| Compound | Functional | Remark | Thermodynamic energy threshold E_thr at 0 K [eV] |
|---|---|---|---|
| electron-impact ion-pair formation from gas-phase NbH₃ giving rearranged NbH₂⁺ and H⁻ | PBE0-D3(BJ)//ωB97X-D3(BJ) | not checked against measurements; a structure keeps a stray imaginary mode | 9.11 |
| the gas-phase ion-pair formation e⁻ + TiOI → TiO⁺ + I⁻ + e⁻ | ωB97M-V//ωB97X-D3(BJ) | not checked against measurements | 7.14 |
| gas-phase dissociative ionization e⁻ + GeF4(PMe3) → GeF3(PMe3)⁺ (as loosely held pieces) + F + 2 e⁻ | ωB97M-V//ωB97X-D3(BJ) | not checked against measurements | 10.26 |
| the gas-phase dissociative ionization e⁻ + MoH(CO) → MoH + CO⁺ + 2 e⁻ | PBE0-D3(BJ)//ωB97X-D3(BJ) | not checked against measurements | 14.96 |
| dissociative attachment process e + WCl₂Br → Cl⁻ + WClBr in the gas phase | PBE0-D3(BJ)//ωB97X-D3(BJ) | not checked against measurements; a ground state's spin is unsure | 0.91 |
| gas-phase ion-pair formation e⁻ + InCl2(NMe3) → InCl(NMe3)⁺ + Cl⁻ + e⁻ | B2GP-PLYP-D3(BJ)//ωB97X-D3(BJ) | not checked against measurements | 6.58 |
| the gas-phase dissociative ionization e⁻ + Ti(NMe2)4 → Ti(NMe2)3⁺ + NMe2 + 2 e⁻ | PBE0-D3(BJ)//ωB97X-D3(BJ) | not checked against measurements | 8.86 |
| gas-phase ion-pair dissociation e⁻ + IrOBr₃ → IrOBr₂⁺ + Br⁻ + e⁻ | CCSD(T)//ωB97X-D3(BJ) | not checked against measurements; some of this molecule's thresholds have a large triples correction | 7.71 |
| gas-phase dissociative ionization e⁻ + InMePh → InPh + CH3⁺ + 2 e⁻ | PBE0-D3(BJ)//ωB97X-D3(BJ) | not checked against measurements | 11.06 |
| gas-phase ion-pair dissociation e⁻ + NbOBr₂ → NbOBr⁺ + Br⁻ + e⁻ | PBE0-D3(BJ)//ωB97X-D3(BJ) | not checked against measurements | 8.71 |
| gas-phase EI fragmentation pathway TaCl₄(OH) + e⁻ → TaCl₃(OH) + Cl⁺ + 2e⁻ | r2SCAN-D4//ωB97X-D3(BJ) | not checked against measurements | 17.00 |
| gas-phase dissociative ionization e⁻ + BMeEt → BMe + C2H5⁺ + 2 e⁻ | PBE0-D3(BJ)//ωB97X-D3(BJ) | not checked against measurements | 11.44 |
| gas-phase dissociative electron attachment e⁻ + ZnEt(NHtBu) → ZnEt + NHtBu⁻ | PBE0-D3(BJ)//ωB97X-D3(BJ) | not checked against measurements | 2.55 |
| dissociative (e,2e) ionization of gas-phase HfCl₂(NH₂) to NH₂⁺ and neutral HfCl₂ | B2GP-PLYP-D3(BJ)//ωB97X-D3(BJ) | not checked against measurements; spin-contaminated | 15.65 |
| the gas-phase dissociative ionization e⁻ + LaH(vinyl)2 → LaH(vinyl) + C2H3⁺ + 2 e⁻ | ωB97M-V//ωB97X-D3(BJ) | not checked against measurements | 11.94 |
| gas-phase dissociative ionization e⁻ + GeCl(NMe2)2 → Ge(NMe2)2 + Cl⁺ + 2 e⁻ | PBE0-D3(BJ)//ωB97X-D3(BJ) | not checked against measurements | 15.31 |